| Compound | Symmetry | Case | Method | Remark | Lowest ω_opt(Γ) (< 0 if imaginary) [cm-1] |
|---|---|---|---|---|---|
| GaInSe₂ | - | atomically thin sheet, uniaxially strained in-plane by +1.6%, normal to a shortest lattice vector, remaining dimensions unchanged | DFT (PBE) | - | 44.17 |
| VBiO₄ | P4̄m2 | - | SevenNet-0 (machine-learned potential) | doubtful: it relaxed to a cell whose proportions differ from the given one's by over 8% | -185.2 |
| Ba2SrZr3O9 | P4/mmm | - | MACE-MPA-0 (machine-learned potential) | - | -57.38 |
| AlLuN₂ | I4₁/amd | - | PET-OMat-S (machine-learned potential) | - | -239.8 |